Relaxed structures from a DFT study of a neutral Bi atom on Si's site in clean Si(001)-2×1, strained by +3.0% in its plane

They can include metastable forms and reference structures, such as a clean host or a free molecule. Learned potentials proposed many of the starting structures, and made any amorphous part.

A slab (BiH32Si223, net moment 3 μB), relaxed in r2SCAN+rVV10 with the first 64 atoms held:
256
Lattice="15.836 0 0 0 15.836 0 0 0 30" pbc="T T F"
H 1.154 1.98 6
H 2.805 1.98 6
H 5.113 1.98 6
H 6.764 1.98 6
H 9.072 1.98 6
H 10.723 1.98 6
H 13.031 1.98 6
H 14.682 1.98 6
H 1.154 5.939 6
H 2.805 5.939 6
H 5.113 5.939 6
H 6.764 5.939 6
H 9.072 5.939 6
H 10.723 5.939 6
H 13.031 5.939 6
H 14.682 5.939 6
H 1.154 9.898 6
H 2.805 9.898 6
H 5.113 9.898 6
H 6.764 9.898 6
H 9.072 9.898 6
H 10.723 9.898 6
H 13.031 9.898 6
H 14.682 9.898 6
H 1.154 13.857 6
H 2.805 13.857 6
H 5.113 13.857 6
H 6.764 13.857 6
H 9.072 13.857 6
H 10.723 13.857 6
H 13.031 13.857 6
H 14.682 13.857 6
Si 0 1.98 6.942
Si 3.959 1.98 6.942
Si 7.918 1.98 6.942
Si 11.877 1.98 6.942
Si 0 5.939 6.942
Si 3.959 5.939 6.942
Si 7.918 5.939 6.942
Si 11.877 5.939 6.942
Si 0 9.898 6.942
Si 3.959 9.898 6.942
Si 7.918 9.898 6.942
Si 11.877 9.898 6.942
Si 0 13.857 6.942
Si 3.959 13.857 6.942
Si 7.918 13.857 6.942
Si 11.877 13.857 6.942
Si 0 0 8.273
Si 3.959 0 8.273
Si 7.918 0 8.273
Si 11.877 0 8.273
Si 0 3.959 8.273
Si 3.959 3.959 8.273
Si 7.918 3.959 8.273
Si 11.877 3.959 8.273
Si 0 7.918 8.273
Si 3.959 7.918 8.273
Si 7.918 7.918 8.273
Si 11.877 7.918 8.273
Si 0 11.877 8.273
Si 3.959 11.877 8.273
Si 7.918 11.877 8.273
Si 11.877 11.877 8.273
Si 1.98 0 9.597
Si 5.939 0 9.605
Si 9.897 0 9.598
Si 13.856 0 9.605
Si 1.98 3.96 9.597
Si 5.939 3.959 9.605
Si 9.898 3.959 9.597
Si 13.856 3.959 9.605
Si 1.979 7.918 9.596
Si 5.939 7.918 9.604
Si 9.897 7.918 9.596
Si 13.856 7.918 9.604
Si 1.98 11.876 9.597
Si 5.939 11.877 9.605
Si 9.898 11.877 9.597
Si 13.856 11.877 9.605
Si 1.98 1.98 10.921
Si 5.94 1.98 10.936
Si 9.897 1.98 10.922
Si 13.855 1.98 10.936
Si 1.98 5.941 10.921
Si 5.939 5.939 10.935
Si 9.897 5.939 10.922
Si 13.856 5.94 10.935
Si 1.98 9.895 10.921
Si 5.939 9.896 10.935
Si 9.897 9.896 10.922
Si 13.856 9.896 10.935
Si 1.98 13.856 10.921
Si 5.94 13.856 10.936
Si 9.897 13.856 10.922
Si 13.855 13.856 10.936
Si 0.008 1.98 12.255
Si 3.951 1.98 12.255
Si 7.928 1.981 12.259
Si 11.867 1.981 12.259
Si 0.008 5.941 12.255
Si 3.952 5.942 12.256
Si 7.927 5.94 12.257
Si 11.868 5.941 12.257
Si 0.008 9.895 12.255
Si 3.952 9.895 12.256
Si 7.927 9.896 12.257
Si 11.868 9.896 12.257
Si 0.008 13.855 12.255
Si 3.951 13.856 12.255
Si 7.927 13.854 12.259
Si 11.867 13.855 12.259
Si 0.015 -0.001 13.582
Si 3.949 0 13.582
Si 7.931 0 13.584
Si 11.867 0 13.586
Si 0.011 3.961 13.58
Si 3.945 3.962 13.581
Si 7.927 3.962 13.587
Si 11.862 3.963 13.586
Si 0.013 7.918 13.587
Si 3.952 7.918 13.589
Si 7.931 7.918 13.587
Si 11.869 7.918 13.589
Si 0.011 11.874 13.58
Si 3.945 11.874 13.581
Si 7.927 11.873 13.588
Si 11.862 11.873 13.586
Si 1.982 0 14.937
Si 5.94 0 14.884
Si 9.899 0 14.94
Si 13.861 0 14.884
Si 1.977 3.961 14.934
Si 5.933 3.962 14.885
Si 9.894 3.966 14.945
Si 13.856 3.962 14.881
Si 1.982 7.918 14.941
Si 5.945 7.918 14.894
Si 9.9 7.918 14.943
Si 13.859 7.918 14.894
Si 1.977 11.875 14.934
Si 5.933 11.874 14.886
Si 9.894 11.87 14.945
Si 13.856 11.874 14.881
Si 5.929 1.982 16.196
Si 13.866 1.984 16.194
Si 5.936 5.938 16.211
Si 13.862 5.935 16.208
Si 5.936 9.897 16.211
Si 13.861 9.901 16.208
Si 5.929 13.854 16.197
Si 13.865 13.851 16.195
Si 1.98 1.983 16.272
Si 9.896 1.984 16.277
Si 1.98 5.937 16.277
Si 9.897 5.947 16.293
Si 1.98 9.899 16.277
Si 9.897 9.889 16.293
Si 1.98 13.853 16.272
Si 9.896 13.852 16.277
Si 3.994 1.981 17.567
Si 7.868 1.985 17.556
Si 11.926 1.986 17.553
Si 15.8 1.983 17.564
Si 3.995 5.937 17.574
Si 7.877 5.937 17.585
Si 11.921 5.938 17.578
Si 15.801 5.936 17.573
Si 3.994 9.898 17.574
Si 7.877 9.899 17.586
Si 11.92 9.896 17.578
Si 15.801 9.901 17.573
Si 11.925 13.849 17.554
Si 3.994 13.854 17.567
Si 7.869 13.852 17.557
Si 15.8 13.854 17.565
Si 3.98 0 18.887
Si 7.828 0.001 18.871
Si 11.942 0 18.867
Si 15.784 0.001 18.883
Si 4.017 3.958 18.899
Si 7.858 3.954 18.908
Si 11.965 3.958 18.901
Si 15.815 3.957 18.9
Si 3.962 7.918 18.898
Si 7.719 7.917 18.895
Si 12.017 7.917 18.892
Si 15.801 7.919 18.894
Si 4.017 11.877 18.898
Si 7.858 11.882 18.909
Si 11.964 11.877 18.902
Si 15.815 11.88 18.9
Si 9.886 0.001 20.023
Si 1.957 0 20.116
Si 9.918 3.811 20.062
Si 2.003 3.956 20.128
Si 1.957 7.918 20.129
Si 2.004 11.88 20.127
Si 9.917 12.025 20.063
Si 5.899 0.001 20.321
Si 13.854 0 20.317
Si 13.892 3.95 20.343
Si 13.896 7.919 20.346
Si 13.892 11.888 20.344
Si 5.941 3.951 20.353
Si 5.847 7.918 20.362
Si 5.941 11.886 20.354
Bi 9.88 7.922 20.533
Si 9.874 1.881 21.345
Si 9.873 13.957 21.343
Si 1.978 1.974 21.405
Si 1.98 5.937 21.406
Si 1.981 9.899 21.405
Si 1.978 13.862 21.405
Si 5.905 1.964 21.709
Si 13.897 1.966 21.705
Si 5.882 5.932 21.729
Si 13.921 5.93 21.709
Si 5.883 9.904 21.729
Si 13.922 9.908 21.711
Si 5.905 13.874 21.709
Si 13.897 13.871 21.705
Si 9.885 5.291 21.83
Si 9.885 10.567 21.85
Si 8.032 1.851 22.842
Si 11.761 1.984 22.834
Si 11.758 13.858 22.831
Si 8.033 13.988 22.842
Si 0.142 1.877 22.931
Si 3.819 2.064 22.926
Si 3.801 5.843 22.941
Si 0.156 6.029 22.938
Si 0.158 9.808 22.938
Si 3.802 9.995 22.941
Si 3.819 13.773 22.925
Si 0.143 13.958 22.931
Si 11.879 5.912 22.997
Si 7.92 6.051 23.033
Si 7.921 9.786 23.034
Si 11.883 9.924 23.005
Si 10.781 7.92 23.442
Si 2.946 0.001 23.61
Si 10.786 0.003 23.602
Si 1.007 3.949 23.606
Si 2.944 7.919 23.618
Si 1.011 11.886 23.607
Si 8.699 3.962 23.671
Si 8.69 11.877 23.682
Si 11.012 3.947 23.942
Si 11.006 11.893 23.934
Si 0.718 0 24.312
Si 8.564 0.001 24.297
Si 3.232 3.947 24.298
Si 0.717 7.918 24.312
Si 8.624 7.918 24.339
Si 3.236 11.891 24.301

A slab (BiH32Si223, net moment 1 μB), relaxed in r2SCAN+rVV10 with the first 64 atoms held:
256
Lattice="15.836 0 0 0 15.836 0 0 0 30" pbc="T T F"
H 1.154 1.98 6
H 2.805 1.98 6
H 5.113 1.98 6
H 6.764 1.98 6
H 9.072 1.98 6
H 10.723 1.98 6
H 13.031 1.98 6
H 14.682 1.98 6
H 1.154 5.939 6
H 2.805 5.939 6
H 5.113 5.939 6
H 6.764 5.939 6
H 9.072 5.939 6
H 10.723 5.939 6
H 13.031 5.939 6
H 14.682 5.939 6
H 1.154 9.898 6
H 2.805 9.898 6
H 5.113 9.898 6
H 6.764 9.898 6
H 9.072 9.898 6
H 10.723 9.898 6
H 13.031 9.898 6
H 14.682 9.898 6
H 1.154 13.857 6
H 2.805 13.857 6
H 5.113 13.857 6
H 6.764 13.857 6
H 9.072 13.857 6
H 10.723 13.857 6
H 13.031 13.857 6
H 14.682 13.857 6
Si 0 1.98 6.942
Si 3.959 1.98 6.942
Si 7.918 1.98 6.942
Si 11.877 1.98 6.942
Si 0 5.939 6.942
Si 3.959 5.939 6.942
Si 7.918 5.939 6.942
Si 11.877 5.939 6.942
Si 0 9.898 6.942
Si 3.959 9.898 6.942
Si 7.918 9.898 6.942
Si 11.877 9.898 6.942
Si 0 13.857 6.942
Si 3.959 13.857 6.942
Si 7.918 13.857 6.942
Si 11.877 13.857 6.942
Si 0 0 8.273
Si 3.959 0 8.273
Si 7.918 0 8.273
Si 11.877 0 8.273
Si 0 3.959 8.273
Si 3.959 3.959 8.273
Si 7.918 3.959 8.273
Si 11.877 3.959 8.273
Si 0 7.918 8.273
Si 3.959 7.918 8.273
Si 7.918 7.918 8.273
Si 11.877 7.918 8.273
Si 0 11.877 8.273
Si 3.959 11.877 8.273
Si 7.918 11.877 8.273
Si 11.877 11.877 8.273
Si 5.939 -0.001 9.606
Si 9.897 -0.001 9.598
Si 1.979 3.958 9.597
Si 5.938 3.958 9.605
Si 9.897 3.958 9.598
Si 13.857 3.958 9.605
Si 1.979 7.919 9.597
Si 5.939 7.919 9.605
Si 9.898 7.919 9.598
Si 13.857 7.919 9.605
Si 1.978 11.881 9.595
Si 5.939 11.878 9.606
Si 9.897 11.878 9.598
Si 13.858 11.881 9.603
Si 1.978 15.832 9.595
Si 13.858 15.832 9.603
Si 1.973 1.974 10.916
Si 5.938 1.978 10.937
Si 9.899 1.978 10.923
Si 13.863 1.974 10.931
Si 1.976 5.938 10.921
Si 5.936 5.938 10.936
Si 9.9 5.938 10.922
Si 13.86 5.938 10.935
Si 1.973 9.903 10.916
Si 5.938 9.899 10.937
Si 9.899 9.899 10.923
Si 13.863 9.903 10.93
Si 1.979 13.857 10.925
Si 5.939 13.857 10.94
Si 9.898 13.857 10.926
Si 13.857 13.857 10.939
Si 3.941 1.966 12.247
Si 11.878 1.967 12.248
Si 3.941 9.912 12.246
Si 11.878 9.911 12.247
Si 0.008 1.975 12.26
Si 7.927 1.975 12.261
Si 0.009 5.938 12.263
Si 3.947 5.938 12.256
Si 7.927 5.939 12.254
Si 11.872 5.938 12.256
Si 0.008 9.901 12.26
Si 7.927 9.901 12.261
Si 0.009 13.857 12.262
Si 3.95 13.857 12.261
Si 7.927 13.857 12.263
Si 11.869 13.857 12.261
Si 7.927 -0.001 13.596
Si 11.866 -0.001 13.592
Si 3.928 3.943 13.568
Si 11.891 3.945 13.569
Si 0.015 3.955 13.588
Si 7.934 3.962 13.584
Si 0.009 7.921 13.589
Si 3.921 7.934 13.566
Si 7.927 7.914 13.585
Si 11.884 7.933 13.567
Si 0.015 11.878 13.591
Si 3.948 11.879 13.593
Si 7.933 11.877 13.594
Si 11.872 11.879 13.592
Si 0.008 15.834 13.593
Si 3.942 15.834 13.592
Si 5.921 3.921 14.857
Si 9.924 3.923 14.915
Si 13.867 3.954 14.898
Si 13.857 7.923 14.897
Si 5.911 7.956 14.857
Si 9.918 7.954 14.914
Si 1.981 11.879 14.95
Si 5.942 11.881 14.894
Si 9.903 11.881 14.948
Si 13.863 11.88 14.896
Si 5.932 15.832 14.896
Si 9.896 15.832 14.949
Si 13.853 15.833 14.897
Si 1.978 3.954 14.95
Si 1.972 7.923 14.95
Si 1.975 15.833 14.95
Si 5.726 5.939 16.071
Si 5.928 1.971 16.224
Si 13.86 1.975 16.217
Si 10.105 5.939 16.159
Si 13.885 5.939 16.211
Si 5.928 9.906 16.222
Si 13.859 9.902 16.215
Si 5.937 13.856 16.221
Si 13.857 13.856 16.218
Si 1.976 1.975 16.293
Si 9.908 1.97 16.3
Si 1.953 5.938 16.289
Si 1.975 9.901 16.292
Si 9.908 9.907 16.299
Si 1.978 13.856 16.295
Si 9.901 13.856 16.298
Si 7.877 1.915 17.582
Si 3.992 1.971 17.59
Si 11.927 1.971 17.591
Si 15.795 1.975 17.588
Si 3.942 5.937 17.602
Bi 7.871 5.941 17.611
Si 11.982 5.937 17.608
Si 15.796 5.94 17.595
Si 3.992 9.908 17.588
Si 11.926 9.908 17.59
Si 15.794 9.9 17.586
Si 7.877 9.96 17.579
Si 3.998 13.854 17.587
Si 7.878 13.857 17.587
Si 11.921 13.855 17.589
Si 15.794 13.857 17.586
Si 3.988 3.946 18.922
Si 11.916 3.945 18.923
Si 15.76 3.954 18.916
Si 4.034 7.932 18.915
Si 11.959 7.933 18.92
Si 15.804 7.924 18.92
Si 3.988 11.882 18.927
Si 7.843 11.906 18.933
Si 11.909 11.881 18.927
Si 15.756 11.878 18.914
Si 4.035 15.829 18.919
Si 7.888 15.805 18.938
Si 11.953 15.83 18.922
Si 15.803 15.832 18.92
Si 7.849 3.734 19.086
Si 7.896 8.146 19.089
Si 1.947 3.955 20.13
Si 2.01 7.926 20.126
Si 1.942 11.879 20.124
Si 9.872 11.886 20.139
Si 2.009 15.829 20.123
Si 9.933 15.829 20.139
Si 9.909 3.936 20.187
Si 9.97 7.951 20.19
Si 5.872 3.929 20.427
Si 13.835 3.954 20.375
Si 5.926 7.948 20.423
Si 13.887 7.923 20.376
Si 5.905 11.883 20.38
Si 13.831 11.878 20.371
Si 5.957 15.828 20.379
Si 13.884 15.833 20.372
Si 1.982 1.971 21.417
Si 1.982 5.942 21.41
Si 9.893 5.943 21.436
Si 1.979 9.904 21.42
Si 1.974 13.855 21.418
Si 9.898 13.858 21.43
Si 9.919 1.95 21.459
Si 9.914 9.934 21.465
Si 13.855 5.938 21.745
Si 13.851 13.854 21.75
Si 5.922 1.948 21.791
Si 13.856 1.974 21.754
Si 5.942 5.941 21.768
Si 5.923 9.924 21.792
Si 13.857 9.904 21.756
Si 5.935 13.856 21.765
Si 0.132 2.069 22.933
Si 0.132 5.849 22.926
Si 3.82 6.035 22.939
Si 11.75 6.027 22.94
Si 0.129 9.999 22.943
Si 0.121 13.758 22.938
Si 8.049 13.759 22.948
Si 3.817 13.947 22.947
Si 11.747 13.943 22.943
Si 3.81 1.862 22.963
Si 11.763 1.87 22.97
Si 8.05 2.057 22.953
Si 8.051 5.853 22.95
Si 3.812 9.817 22.963
Si 11.766 9.819 22.975
Si 8.047 10.001 22.963
Si 10.885 3.949 23.633
Si 2.95 3.953 23.645
Si 1.003 7.925 23.645
Si 8.921 7.928 23.642
Si 2.928 11.884 23.665
Si 10.876 11.88 23.657
Si 0.997 15.825 23.651
Si 8.927 15.824 23.65
Si 0.727 3.961 24.272
Si 8.658 3.955 24.281
Si 3.226 7.917 24.299
Si 11.149 7.914 24.292
Si 0.7 11.882 24.31
Si 8.643 11.885 24.324
Si 3.216 15.819 24.316
Si 11.155 15.817 24.315

A slab (BiH32Si223, net moment 3 μB), relaxed in r2SCAN+rVV10 with the first 64 atoms held:
256
Lattice="15.836 0 0 0 15.836 0 0 0 30" pbc="T T F"
H 1.154 1.98 6
H 2.805 1.98 6
H 5.113 1.98 6
H 6.764 1.98 6
H 9.072 1.98 6
H 10.723 1.98 6
H 13.031 1.98 6
H 14.682 1.98 6
H 1.154 5.939 6
H 2.805 5.939 6
H 5.113 5.939 6
H 6.764 5.939 6
H 9.072 5.939 6
H 10.723 5.939 6
H 13.031 5.939 6
H 14.682 5.939 6
H 1.154 9.898 6
H 2.805 9.898 6
H 5.113 9.898 6
H 6.764 9.898 6
H 9.072 9.898 6
H 10.723 9.898 6
H 13.031 9.898 6
H 14.682 9.898 6
H 1.154 13.857 6
H 2.805 13.857 6
H 5.113 13.857 6
H 6.764 13.857 6
H 9.072 13.857 6
H 10.723 13.857 6
H 13.031 13.857 6
H 14.682 13.857 6
Si 0 1.98 6.942
Si 3.959 1.98 6.942
Si 7.918 1.98 6.942
Si 11.877 1.98 6.942
Si 0 5.939 6.942
Si 3.959 5.939 6.942
Si 7.918 5.939 6.942
Si 11.877 5.939 6.942
Si 0 9.898 6.942
Si 3.959 9.898 6.942
Si 7.918 9.898 6.942
Si 11.877 9.898 6.942
Si 0 13.857 6.942
Si 3.959 13.857 6.942
Si 7.918 13.857 6.942
Si 11.877 13.857 6.942
Si 0 0 8.273
Si 3.959 0 8.273
Si 7.918 0 8.273
Si 11.877 0 8.273
Si 0 3.959 8.273
Si 3.959 3.959 8.273
Si 7.918 3.959 8.273
Si 11.877 3.959 8.273
Si 0 7.918 8.273
Si 3.959 7.918 8.273
Si 7.918 7.918 8.273
Si 11.877 7.918 8.273
Si 0 11.877 8.273
Si 3.959 11.877 8.273
Si 7.918 11.877 8.273
Si 11.877 11.877 8.273
Si 5.939 -0.001 9.605
Si 9.897 -0.001 9.598
Si 1.979 3.958 9.597
Si 5.938 3.958 9.605
Si 9.898 3.958 9.598
Si 13.857 3.958 9.604
Si 1.979 7.919 9.597
Si 5.938 7.919 9.605
Si 9.897 7.919 9.598
Si 13.857 7.919 9.605
Si 1.978 11.881 9.595
Si 5.939 11.878 9.605
Si 9.897 11.878 9.599
Si 13.858 11.881 9.602
Si 1.978 15.832 9.595
Si 13.858 15.832 9.602
Si 1.973 1.974 10.916
Si 5.937 1.978 10.937
Si 9.899 1.978 10.924
Si 13.863 1.974 10.93
Si 1.976 5.938 10.921
Si 5.935 5.938 10.935
Si 9.9 5.939 10.923
Si 13.86 5.938 10.935
Si 1.973 9.903 10.916
Si 5.937 9.899 10.937
Si 9.898 9.898 10.925
Si 13.863 9.903 10.93
Si 1.979 13.857 10.925
Si 5.938 13.857 10.939
Si 9.898 13.857 10.927
Si 13.858 13.857 10.938
Si 3.941 1.966 12.246
Si 11.879 1.967 12.247
Si 3.941 9.911 12.247
Si 11.879 9.91 12.248
Si 0.009 1.976 12.26
Si 7.926 1.976 12.261
Si 0.009 5.938 12.262
Si 3.947 5.939 12.256
Si 7.925 5.938 12.254
Si 11.874 5.939 12.256
Si 0.009 9.901 12.26
Si 7.925 9.901 12.261
Si 0.009 13.856 12.261
Si 3.95 13.857 12.261
Si 7.926 13.856 12.263
Si 11.87 13.857 12.261
Si 7.932 -0.001 13.594
Si 3.922 3.943 13.566
Si 11.886 3.944 13.567
Si 0.009 3.955 13.589
Si 7.927 3.962 13.585
Si 0.015 7.921 13.588
Si 3.927 7.934 13.567
Si 7.929 7.914 13.585
Si 11.893 7.933 13.569
Si 0.009 11.878 13.593
Si 3.942 11.88 13.591
Si 7.926 11.877 13.596
Si 11.868 11.88 13.591
Si 0.015 15.834 13.591
Si 3.948 15.834 13.593
Si 11.873 15.834 13.593
Si 5.911 3.921 14.858
Si 9.919 3.923 14.911
Si 1.972 3.954 14.95
Si 13.859 3.953 14.898
Si 13.869 7.923 14.9
Si 5.916 7.955 14.862
Si 9.923 7.954 14.908
Si 1.976 11.88 14.95
Si 5.932 11.881 14.896
Si 9.897 11.881 14.946
Si 13.855 11.88 14.899
Si 1.981 15.834 14.95
Si 5.941 15.833 14.897
Si 9.903 15.832 14.946
Si 13.864 15.834 14.898
Si 1.977 7.923 14.95
Si 5.723 5.936 16.076
Si 5.928 1.972 16.224
Si 13.861 1.975 16.218
Si 10.104 5.94 16.152
Si 13.886 5.937 16.214
Si 5.925 9.908 16.227
Si 13.862 9.903 16.219
Si 5.937 13.856 16.222
Si 13.859 13.857 16.221
Si 1.977 1.976 16.293
Si 9.909 1.97 16.295
Si 1.952 5.938 16.289
Si 1.975 9.902 16.292
Si 9.907 9.905 16.294
Si 1.98 13.857 16.295
Si 9.901 13.856 16.294
Si 7.88 1.919 17.577
Si 3.991 1.969 17.591
Si 11.925 1.97 17.587
Si 15.798 1.978 17.59
Si 3.936 5.936 17.608
Bi 7.873 5.939 17.608
Si 11.977 5.942 17.603
Si 15.799 5.937 17.598
Si 3.986 9.908 17.594
Si 11.923 9.902 17.585
Si 15.799 9.904 17.591
Si 7.879 9.961 17.577
Si 3.998 13.858 17.589
Si 7.88 13.856 17.585
Si 11.92 13.856 17.586
Si 15.798 13.857 17.589
Si 15.768 -0.001 18.919
Si 4.022 3.941 18.926
Si 11.946 3.949 18.912
Si 15.804 3.951 18.927
Si 3.989 7.931 18.923
Si 11.914 7.931 18.922
Si 15.762 7.924 18.916
Si 4.025 11.888 18.929
Si 7.889 11.905 18.931
Si 11.942 11.877 18.913
Si 15.803 11.883 18.927
Si 3.996 15.831 18.926
Si 7.853 15.807 18.929
Si 11.908 15.831 18.921
Si 7.898 3.735 19.083
Si 7.858 8.144 19.083
Si 1.949 7.923 20.13
Si 9.927 11.881 20.141
Si 1.957 15.834 20.135
Si 9.879 15.828 20.144
Si 9.964 3.931 20.195
Si 2.001 3.951 20.156
Si 9.913 7.943 20.195
Si 2.001 11.883 20.152
Si 13.834 -0.002 20.361
Si 5.929 3.935 20.414
Si 13.873 3.965 20.36
Si 5.879 7.948 20.419
Si 13.835 7.923 20.37
Si 5.96 11.879 20.369
Si 13.871 11.868 20.356
Si 5.917 15.83 20.373
Si 1.995 1.957 21.445
Si 1.978 5.946 21.422
Si 9.892 5.936 21.441
Si 1.978 9.897 21.43
Si 1.991 13.874 21.443
Si 9.9 13.853 21.427
Si 9.914 1.946 21.464
Si 9.917 9.929 21.464
Si 13.82 1.984 21.728
Si 13.845 5.942 21.742
Si 13.815 13.847 21.722
Si 5.96 13.851 21.747
Si 5.948 1.958 21.775
Si 5.951 5.94 21.761
Si 5.931 9.925 21.784
Si 13.846 9.901 21.751
Si 0.082 1.973 22.909
Si 3.83 5.856 22.933
Si 11.747 5.854 22.943
Si 0.12 6.044 22.928
Si 0.12 9.792 22.934
Si 3.858 13.761 22.939
Si 11.736 13.761 22.947
Si 0.075 13.858 22.905
Si 8.059 13.946 22.945
Si 8.055 1.881 22.961
Si 3.851 2.063 22.954
Si 11.755 2.066 22.977
Si 8.052 6.026 22.955
Si 8.05 9.817 22.958
Si 3.821 10.001 22.957
Si 11.76 10.004 22.973
Si 1.019 3.993 23.628
Si 8.924 3.954 23.627
Si 2.945 7.924 23.63
Si 10.881 7.928 23.62
Si 1.015 11.845 23.636
Si 8.93 11.881 23.639
Si 10.879 15.833 23.635
Si 3.146 15.828 23.753
Si 0.807 15.83 23.98
Si 3.244 3.966 24.287
Si 11.152 3.969 24.308
Si 0.722 7.916 24.289
Si 8.654 7.922 24.3
Si 3.235 11.886 24.305
Si 11.159 11.89 24.333
Si 8.648 15.827 24.318
